Computed values

Task: estimate the HSE06 result for migration of the N(O)–V(O) pair in zircon-type ZrSiO₄ (q = +1) (remark: In r2SCAN a form with the empty site further from the guest, or the host further rearranged, lies up to 0.5 eV below the lowest compact form; The r2SCAN search in 96 sites also met a path whose top is at only about 1.8 eV; this method missed its lab check).
Answer: barrier height for migration in the [1 0 0] direction 2.08 eV

Task: estimate the r²SCAN+rVV10 result for the (010) surface of Sr3BiP (space group Pnma) (ending in half a plane of SrBi over Sr).
Answer: γ_surf 0.99 J/m²

Task: estimate the r²SCAN with HSE06 band edges result for V(O) in Zn₄P₆ON₁₂ (space group I4̄3m) (remark: further charges may be stable).
Answer: (2+/0) defect level above the top of the valence band 1.72 eV and (2+/0) defect level below the bottom of the conduction band 2.91 eV

Q: What does r²SCAN with HSE06 band edges give for interstitial H in BaZnF4 (space group Cmc21) (in the growth that favours it most)?
A: The E_form (EF at midgap) is 0.73 eV.

Q: What does r²SCAN+rVV10 with HSE06 band edges give for Sn(Ti) in SnTiO₃ (space group P2₁/m) (in the growth that favours it most) (remark: further charges may be stable)?
A: The E_form (EF at midgap) is 0.68 eV.

Task: estimate the r²SCAN+rVV10 result for Sr₂GeSe₂S₂ (010) (space group Ama2) (terminated by half a layer of Sr over S, from the bulk band edges).
Answer: EA 1.99 eV

Q: What does r2SCAN give for RhCuSiS₄ (011) (space group Imma) (terminated by half a layer of Rh over Cu, from the bulk band edges)?
A: The EA is 3.72 eV.

Q: What does HSE06 give for wurtzite-derived Zn₂PN₃ (100) (terminated by Zn over N, from the bulk band edges)?
A: The ionization potential (IP) is 5.92 eV.